First-principles data

Task: estimate the HSE06+D3 result for CuCdAlTe3 (space group Cm).
Answer: theoretical lowest direct bandgap 1.65 eV, bandgap calculated with spin–orbit coupling (SOC) 1.49 eV, density 5.69 g/cm³ and formation energy with respect to competing phases 18 meV atom⁻¹

Q: What does r2SCAN give for Sc2Co12P7 (space group P-6)?
A: The magnetization M is 0.29 μB per atom.